First-principles data

Formula, System, Method, "Nearest-neighbour Ir–As distance, charge state +2 [angstrom]", Iridium displacement from the lattice site in the +2 charge state [angstrom], "Nearest-neighbour Ir–As distance, charge state +1 [angstrom]", Iridium displacement from the lattice site in the +1 charge state [angstrom], "Nearest-neighbour Ir–As distance, charge state -2 [angstrom]", Iridium displacement from the lattice site in the -2 charge state [angstrom]
CuAu-ordered AlAs2Ga, "iridium incorporated on the aluminum sublattice, an ordered alloy", DFT (r2SCAN), 2.38, 0.05, 2.39, 0.05, 2.40, 0.16